Simulation summary

crystal; case; method; remark; result
wurtzite GaN; boron-scandium pair (B_Ga–Sc_Ga), charge +1, Cs symmetry; RPBE at r2SCAN's lattice; -; mean separation of the defect's boron atom from 3 neighbouring nitrogen atoms 1.515 Å
V_O in low-density a-InGaZnO₄ (5.24 g/cm³); mean over 9 sites with 1 In + 1 Ga + 1 Zn around the O site, Fermi level at the conduction band minimum, against ½O2; HSE06 hybrid DFT; "a learned potential made the glass; not checked against measurements"; defect formation energy E^f[X^q] for q = +2 3.81 eV